Rb₂TiO₃ (Cmcm) / r²SCAN / energy gain on self-trapping of an excess electron: 0.53 eV / energy of the self-trapped electron level below the conduction band edge: 1.47 eV / depth of the self-trapped electron level on Ti: 1.47 eV
tetragonal SrTiO₃ / r²SCAN (remark: no self-trapped carrier was found) / energy gain on self-trapping of an excess electron: 0.00 eV